Simulation summary

When Mn4PdS8 in C2/m, no. 12 is calculated with DFT (r2SCAN), the absorption length at 30.4 nm (TDDFT) is 49.6 nm, the absorption length at 58.4 nm (TDDFT) is 10.2 nm, the reflectivity at 30.4 nm (TDDFT) is 0.31 % and the reflectivity at 58.4 nm (TDDFT) is 20.9 %. We ran DFT (r2SCAN) on WPt5P in P4/mmm, no. 123 and found that its absorption length at 30.4 nm (TDDFT) is 10.4 nm, its absorption length at 58.4 nm (TDDFT) is 5.1 nm, its reflectivity at 30.4 nm (TDDFT) is 1.94 % and its reflectivity at 58.4 nm (TDDFT) is 21.5 %. We ran DFT (r2SCAN) on Ba3CaIr2O9 in P-3m1 and found that its absorption length at 30.4 nm (TDDFT) is 17.0 nm, its absorption length at 58.4 nm (TDDFT) is 5.0 nm, its reflectivity at 30.4 nm (TDDFT) is 2.07 % and its reflectivity at 58.4 nm (TDDFT) is 15.6 %. When GdRu3B2 in P6/mmm, no. 191 is calculated with DFT (r2SCAN), the absorption length at 30.4 nm (TDDFT) is 18.3 nm, the absorption length at 58.4 nm (TDDFT) is 6.5 nm, the reflectivity at 30.4 nm (TDDFT) is 1.32 % and the reflectivity at 58.4 nm (TDDFT) is 15.6 %. When Li2La2Si3 in Cmcm, no. 63 is calculated with DFT (r2SCAN), the absorption length at 30.4 nm (TDDFT) is 76.4 nm, the absorption length at 58.4 nm (TDDFT) is 18.8 nm, the reflectivity at 30.4 nm (TDDFT) is 0.50 %, the reflectivity at 58.4 nm (TDDFT) is 2 % and the optical penetration depth at 30.4 nm divided by that at 58.4 nm is 4.1. When γ-titanium monoaluminide in P4/mmm, no. 123 is calculated with DFT (r2SCAN), the absorption length at 30.4 nm (TDDFT) is 15.3 nm, the absorption length at 58.4 nm (TDDFT) is 52.4 nm, the reflectivity at 30.4 nm (TDDFT) is 0.62 % and the reflectivity at 58.4 nm (TDDFT) is 4 %. When Pt5ZnAs in P4/mmm, no. 123 is calculated with DFT (r2SCAN), the absorption length at 30.4 nm (TDDFT) is 11.3 nm, the absorption length at 58.4 nm (TDDFT) is 5.9 nm, the reflectivity at 30.4 nm (TDDFT) is 2.02 % and the reflectivity at 58.4 nm (TDDFT) is 17.0 %. When W2AlB2 in P4/mbm, no. 127 is calculated with DFT (r2SCAN), the absorption length at 30.4 nm (TDDFT) is 29.4 nm, the absorption length at 58.4 nm (TDDFT) is 7.1 nm, the reflectivity at 30.4 nm (TDDFT) is 0.20 % and the reflectivity at 58.4 nm (TDDFT) is 46.1 %.